First-principles data

The reaction C2H3O2* + H2 → AcOH + H* at a full inhibitor layer of acetic acid (bound by AcOH + OH* → C2H3O2* + H2O; 0.7 per nm²) on methylated a-SiO$_2$ (SiOCH model) with 2.8 Si-CH$_3$ and 1.4 OH per nm² (surface cell area 1.45 nm², p = 10 Pa) was studied in transition-state theory on optB88-vdW//r²SCAN+rVV10 (remark: r2SCAN+rVV10 missed its lab check on layers' densities and losses; one patch of a glass that a learned potential made; the slab may have a lower form), where its Arrhenius activation energy of the reaction from the adsorbed state (250 °C) equals 1.54 eV, its log10 of the rate constant of the reaction from the adsorbed state in s⁻¹ (250 °C) equals -5.2, its log10 of the reverse rate constant in s⁻¹ (250 °C) equals 3.9, its Arrhenius activation energy of desorption of the gaseous product (250 °C) equals 0.44 eV, its log10 of the rate constant of desorption of the gaseous product in s⁻¹ (250 °C) equals 11.8 and its log10 of the reaction probability per collision (250 °C) equals -17.5. The reaction Mo(NtBu)2(NMe2)2 → Mo(NtBu)2(NMe2)* + NMe2* (Mo(NtBu)2(NMe2)2 = bis(tert-butylimido)bis(dimethylamido)molybdenum) at a full inhibitor layer of acetic acid (bound by AcOH → C2H3O2* + ½ H2; 7.4 per nm²), less one molecule per cell, on pristine W(110) (surface cell area 1.48 nm², p = 10 Pa) was studied in transition-state theory on optB88-vdW//r²SCAN+rVV10 (remark: not checked against measurements; from a constrained structure, not a true saddle; the inhibitors move aside, over an unknown barrier; with estimated vibrations), where its Arrhenius activation energy of the reaction from the adsorbed state (250 °C) equals 4.66 eV, its log10 of the rate constant of the reaction from the adsorbed state in s⁻¹ (250 °C) equals -35.7 and its log10 of the reaction probability per collision (250 °C) equals -48.6. The reaction Hf(OtBu)4 → C16H35HfO4* + H* (by C-H scission; Hf(OtBu)4 = tetrakis(tert-butoxo)hafnium) at a full inhibitor layer of bis(dimethylamino)dimethylsilane (bound by SiMe2(NMe2)2 → SiC6H17N2* + ½ H2; 1.9 per nm²), less one molecule per cell, on bare Ru(0001) (1.57 nm² cell, gas at 10 Pa) was studied in transition-state theory on optB88-vdW//r²SCAN+rVV10 (remark: not checked against measurements; with estimated vibrations), where its Arrhenius activation energy of the reaction from the adsorbed state (250 °C) equals 0.67 eV, its log10 of the rate constant of the reaction from the adsorbed state in s⁻¹ (250 °C) equals 4.9, its log10 of the reverse rate constant in s⁻¹ (250 °C) equals 6.9 and its log10 of the reaction probability per collision (250 °C) equals -0.7. Within transition-state theory on HSE06-D3(BJ)//r²SCAN+rVV10, the reaction toluidine → toluidine* (which only swaps a proton with the surface; toluidine = p-toluidine) on amorphous HfO2 with 6.7 OH per nm² (1.19 nm² cell, gas at 10 Pa) (remark: r2SCAN+rVV10 missed its lab check on sticking probabilities; one patch of a glass that a learned potential made; the step only swaps a proton, and leaves the molecule whole) is found to have a Arrhenius activation energy of the reaction from the adsorbed state (250 °C) of 1.17 eV, a log10 of the rate constant of the reaction from the adsorbed state in s⁻¹ (250 °C) of 1.9 and a log10 of the forward rate per site in s⁻¹, ignoring the reverse reaction (250 °C) of 1.8.